Calculated properties

Compound & Symmetry & Case & Theory & Remark & Result \\
\hline
Sr2RhTaO6 & I4/m & Ta on Rh's site & r2SCAN with HSE06 band edges & further charges may be stable & emission width at 300 K (hole capture at charge +1) 0.63 eV \\
Li3Ga2 & R-3m & (0001) surface, ending in half a plane of Li over Li and Ga & r2SCAN & - & surface energy 0.71 J/m² \\
LaI$_3$ (lanthanum iodide) & No. 63 & (010)-oriented surface, terminated by I over 2 I, from the bulk band edges & HSE06 & - & ionization energy 6.48 eV \\
double perovskite Ba$_2$YSbO$_6$ & No. 225 & H interstitial (H$_{i}$) & HSE06 & - & transition level above valence band (+1/-1) 4.08 eV; transition level below conduction band (+1/-1) 1.64 eV \\
SrRh$_2$Ge$_2$ & No. 139 & (101)-oriented surface, terminated by Ge over Rh & r2SCAN & - & work function 4.41 eV \\
Ti$_2$Sn$_3$ & No. 64 & (100)-oriented surface, terminated by Ti$_{0.25}$Sn$_{0.25}$ (out of TiSn) over TiSn$_2$ and, on the other side, terminated by Ti$_{0.75}$Sn$_{0.75}$ (out of TiSn) over TiSn$_2$ & r2SCAN & - & mean surface energy 1.18 J/m²; mean tensile surface stress averaged over directions 0.4 N/m \\
Mn2NbSe6 & C2/m & Mn and Nb on each other's sites, charge: 0 & r2SCAN+rVV10 & - & energy to exchange two nearby atoms 0.04 eV \\
La2MgTiO6 & P21/c & O vacancy, site 4e at 0.33 0.22 0.04 & r2SCAN with HSE06 band edges & further charges may be stable & transition level above valence band (+2/+1) 3.36 eV; transition level below conduction band (+2/+1) 1.58 eV; transition level above valence band (+1/0) 4.00 eV; transition level below conduction band (+1/0) 0.94 eV \\